Calculated properties

compound; symmetry; theory; bulk modulus K [GPa]
orthorhombic Au2Ta; Cmmm, no. 65; PET-OMat-S (machine-learned potential); 182
La3Co3Sb; P63/m; SevenNet-0 (machine-learned potential); 50
cubic AlGaPdRu; F-43m, no. 216; MACE-MPA-0 (machine-learned potential); 193
orthorhombic Ni5Ru3; Amm2, no. 38; MACE-MPA-0 (machine-learned potential); 236
Hf6Sb2As; P-62m; PET-OMat-S (machine-learned potential); 123
orthorhombic AuIrNbV5; Pmm2, no. 25; PET-OMat-S (machine-learned potential); 201
tetragonal CuInPt2; P4/mmm, no. 123; r2SCAN; 191
Ca2Sc2AlSe6; C2/m; r2SCAN; 51
Ta6Nb; R-3; PBEsol; 204
monoclinic GaI4Y; C2/m, no. 12; r2SCAN+rVV10; 13
La2Ir2Ni; Immm; MACE-MPA-0 (machine-learned potential); 106
monoclinic CGeSi8Sn6; Cm, no. 8; PET-MAD-S 1.6 (machine-learned potential); 68